{"compound": "monoclinic strontium lead oxide SrPbO2", "space_group": "P21/m", "method": "r2SCAN", "Eg (r2SCAN, no SOC) [eV]": 2.55}
{"compound": "Cs2TaSBr5", "space_group": "I4mm", "method": "r²SCAN+rVV10", "me* [m_e]": 1.50}
{"compound": "orthorhombic potassium silver gold oxide K2AgAuO4", "space_group": "Amm2", "method": "r2SCAN", "formation energy [eV atom⁻¹]": -0.84}
{"compound": "C7H12O6", "space_group": "P21", "method": "r²SCAN+rVV10", "electron DOS mass mde [m_e]": 7.1, "NC (300 K) [cm^-3]": 4.8e+20, "energy distance from the lowest conduction band to the next [eV]": 0.00, "effective mass (holes) [m_e]": 6.7, "valence-band density-of-states effective mass [m_e]": 11, "effective valence band density of states (300 K) [cm^-3]": 9.3e+20}
{"compound": "orthorhombic barium scandium antimonide Ba2ScSb2", "space_group": "Ibam", "method": "r²SCAN+rVV10", "Sb 5p orbital occupancy per atom": 4.6, "occupied Sb 5p band center relative to the Fermi level [eV]": -2.51}
{"compound": "C12H14N2O3S3", "space_group": "P-1", "method": "r²SCAN+rVV10 shifted to the HSE06 gap", "refractive index at 589 nm for light polarized almost perpendicular to the bc plane": 1.63, "index of refraction at 589 nm along a principal axis tilted 34° from b": 1.92, "refractive index (589 nm, 51° from c)": 2.12}
{"compound": "monoclinic La2NiGeN", "space_group": "P21/m", "method": "r2SCAN", "real permittivity ε′ at 633 nm": 6.2, "imaginary permittivity ε″ at 633 nm": 11}
{"compound": "monoclinic Tl2ThI4Cl2", "space_group": "C2/m", "method": "r²SCAN+rVV10", "atomic volume [Å³ per atom]": 38.1}
{"compound": "MgIn2Te4", "space_group": "R-3m", "method": "r²SCAN+rVV10 shifted to the HSE06 gap", "calculated optical absorption onset relative to Eg [eV]": 0.60, "direct-transition absorption onset at α = 10 × 10⁴ cm⁻¹ [eV]": 2.66, "α_dir(589 nm) [per μm]": 5.5, "η_max of an ideal 0.5 μm thick solar cell (direct transitions only) [%]": 20.6}
{"compound": "monoclinic intermetallic Sr2Ag4Zn", "space_group": "P21/m", "method": "r2SCAN", "mean atoms-in-molecules (AIM) basin volume for Sr [Å³]": 20.3, "mean atoms-in-molecules (AIM) basin volume for Ag [Å³]": 26.9, "mean atoms-in-molecules (AIM) basin volume for Zn [Å³]": 22.8}
{"compound": "monoclinic NH4WCl6", "space_group": "C2/c", "method": "r²SCAN+U+rVV10 shifted to the HSE06 gap", "calculated optical absorption onset relative to Eg [eV]": 0.15, "direct-transition absorption onset at α = 10 × 10⁴ cm⁻¹ [eV]": 2.52, "α_dir(589 nm) [per μm]": 0.41, "η_max of an ideal 0.5 μm thick solar cell (direct transitions only) [%]": 20.3}
{"compound": "rhombohedral magnesium palladium phosphide MgPd6P", "space_group": "R-3", "method": "r2SCAN", "real permittivity ε′ at 633 nm": -4.8, "imaginary permittivity ε″ at 633 nm": 16}